Computed values

According to r2SCAN meta-GGA, Ni2O3 [R-3c] has an incompressibility of 235 GPa. According to r2SCAN meta-GGA, CaV3O8 [C2/m, No. 12] has a G-modulus of 40 GPa and a Young modulus of 102 GPa. According to r2SCAN meta-GGA, Au7CdAl2 [P21] has a total magnetic moment per atom of 0.00 μ_B/atom. At the r2SCAN meta-GGA level, Cu6TaO8 [I422] shows a calculated energy gap of 0.00 eV.